r2SCAN+rVV10 run on S2Se2VZr (C2/m) finished: formation energy = -1.29 eV/atom
LDA run on CoCuRuTi (Pmmm) (remark: doubtful: it includes the strain energy of another functional's geometry) finished: formation energy = -0.22 eV/atom
r²SCAN run on CoNi6Sb (P4/mmm) finished: formation energy = -0.03 eV/atom
PBEsol run on A-type gadolinium(III) oxide finished: formation energy = -3.56 eV/atom [experiment: Gd2O3 (Ia-3): formation enthalpy = -1817.1 kJ/mol (298 K)]